r²SCAN+rVV10 predicts that monoclinic ZrO<sub>2</sub> (P21/c) alloyed with Sn at 6.25% of the metal sites (in-plane lattice fixed to the polar phase's (111) plane at +2% biaxial strain, most stable orientation of this phase, one Zr<sub>30</sub>Sn<sub>2</sub>O<sub>64</sub> special quasirandom structure) has an effective coordination number (ECN) of Sn of 6.6, an average bond length of Sn of 2.117 Å, an effective coordination number (ECN) of Zr of 6.7, an average bond length of Zr of 2.141 Å, an effective coordination number (ECN) of O of 3.4 and an average bond length of O of 2.136 Å.